Formula	Symmetry	Theory	Remark	PtSiS$_{3}$–PtSiO$_{3}$ mixing energy (C2/m endmembers as reference) [meV per atom]
monoclinic O5 Pt2 S1 Si2	Cm	DFT-LDA	doubtful: it includes the strain energy of another functional's geometry	146.0
monoclinic O3 Pt2 S3 Si2	Cm	SCAN+rVV10	doubtful: the cell and its end members may not have kept one structure	-0.176